First-principles data

Ni3Cu [Cmmm]
functional: DFT (r2SCAN)
ε″ (interband, 3 eV): 9.4
ε″ (interband, 5 eV): 4.7

MgCo3B2 [P6_422]
functional: DFT (r2SCAN)
per-atom electron population of the occupied Co(3d) states: 7.9
centroid of the occupied Co 3d PDOS (EF = 0): -2.28 eV
per-atom electron population of the occupied B(2p) states: 2.8
centroid of the occupied B 2p PDOS (EF = 0): -4.47 eV

LaCe2UO8 [Pmmm]
functional: r²SCAN+U
per-atom electron population of the occupied Ce(4f) states: 0.8
Ce 4f-band center vs. VBM (occupied states): -2.39 eV
per-atom electron population of the occupied U(6d) states: 1.5
U 6d-band center vs. VBM (occupied states): -4.42 eV
per-atom electron population of the occupied U(5f) states: 2.5
U 5f-band center vs. VBM (occupied states): -1.96 eV

UWC2 [Pnma]
functional: DFT (r2SCAN)
principal component of the electric field gradient at the tungsten site: 19.6 ×10²¹ V/m²
asymmetry parameter of the electric field gradient at W: 0.41

KAcSeS [R3m]
functional: r²SCAN+rVV10
E(VB) − E(VB−1): 0.00 eV

YbCrPoO6 [P-31c]
functional: DFT (r2SCAN)
dNN(Cr–O): 1.94 angstrom
dNN(Po–O): 2.08 angstrom
dNN(Yb–O): 2.27 angstrom

KZnSbSe3 [P21/m]
functional: r²SCAN+rVV10
energy above the ground-state hull: 34 meV/atom
cohesive energy per atom: 3.04 eV/atom
mass density: 4.41 g/cm3
DFT+SOC formation energy: -0.780 eV/atom

Re2PCl13 [P21/m]
functional: r²SCAN+rVV10
mean Re Bader volume: 12.8 Å^3
mean P Bader volume: 5.9 Å^3
mean Cl Bader volume: 28.8 Å^3

Cs2TeF6 [P-3m1]
functional: DFT (r2SCAN)
E(VB) − E(VB−1): 2.71 eV

Rb2Pa(PO4)2 [P-3]
functional: DFT (r2SCAN)
size of the spin moment per protactinium atom with spin-orbit interaction included: 0.76 μB
total spin mag. moment incl. SO coupling: 0.94 μB per formula unit

MgHgSe2 [Pna2_1]
functional: r²SCAN+rVV10
principal component of the electric field gradient at the magnesium site: -0.112 ×10²¹ V/m²
asymmetry parameter of the electric field gradient at Mg: 0.98
unsigned quadrupole coupling constant (QCC) of Mg: 0.537 MHz
position of the highest-frequency peak in the magnesium NQR spectrum: 0.143 MHz

Rb2AgInF6 [Fm-3m]
functional: DFT (r2SCAN)
per-atom electron population of the occupied In(5p) states: 0.5
In 5p-band center vs. VBM (occupied states): -4.98 eV
per-atom electron population of the occupied F(2p) states: 5.7
F 2p-band center vs. VBM (occupied states): -3.86 eV

ScTiGe [P-62m]
functional: DFT (r2SCAN)
Sc 3d projected DOS at the Fermi level (states/eV per Sc atom): 0.56
Ti 3d projected DOS at the Fermi level (states/eV per Ti atom): 0.83
Ge 4s projected DOS at the Fermi level (states/eV per Ge atom): 0.008
Ge 4p projected DOS at the Fermi level (states/eV per Ge atom): 0.14

Sr2YInS5 [Cmc2_1]
functional: hybrid DFT (HSE06)
calculated smallest valence-to-conduction band separation at the same k-point: 2.83 eV
calculated band gap including spin-orbit coupling: 2.82 eV

Pd3PtAu [P21/c]
functional: DFT (r2SCAN)
plasma energy: 4.15 eV
rms Fermi velocity ⟨v_F²⟩^(1/2): 3.03 ×10⁵ m/s
ρ·λ: 11.8 ×10⁻¹⁶ Ω m²
minimum unscreened plasma frequency: 3.91 eV
maximum plasma frequency: 4.43 eV
best-axis ρλ: 10.2 ×10⁻¹⁶ Ω m²

LiGaF4 [Cmmm]
functional: DFT (r2SCAN)
energy above the ground-state hull: 8 meV/atom
cohesive energy per atom: 4.33 eV/atom
mass density: 4.06 g/cm3

Mg4MnPt15 [P4/mmm]
functional: DFT (r2SCAN)
calculated band gap: 0.00 eV

BaAuInGe2 [I4mm]
functional: DFT (r2SCAN)
mean net atomic charge of Ba from Bader analysis: 1.29 e
mean net atomic charge of Au from Bader analysis: -0.91 e
mean net atomic charge of In from Bader analysis: 0.11 e
mean net atomic charge of Ge from Bader analysis: -0.25 e

SrHgCl6 [P-1]
functional: r²SCAN+rVV10
conduction-band effective mass: 8.70 m₀

Zr2TiN3 [I4/mmm]
functional: DFT (r2SCAN)
incompressibility: 262 GPa

Ba2RhNbO6 [Fm-3m]
functional: DFT (r2SCAN)
Pugh's ductility index (B/G): 1.78
longitudinal speed of sound: 6.59 km/s
speed of sound (transverse waves): 3.74 km/s
mean acoustic wave velocity: 4.15 km/s
Debye temperature: 522 K
minimum lattice thermal conductivity: 1.4 W/(m K)

BiCu2O2(AsO4) [Pnma]
functional: r²SCAN+U
net spin moment: 0.00 Bohr magnetons per atom

C17H13N3OS [P2_1/m]
functional: hybrid DFT (HSE06)
calculated band gap: 2.61 eV

LaPtCuGa5 [Imm2]
functional: DFT (r2SCAN)
mean net atomic charge of La from Bader analysis: 1.55 e
mean net atomic charge of Pt from Bader analysis: -1.47 e
mean net atomic charge of Cu from Bader analysis: -0.51 e
mean net atomic charge of Ga from Bader analysis: 0.09 e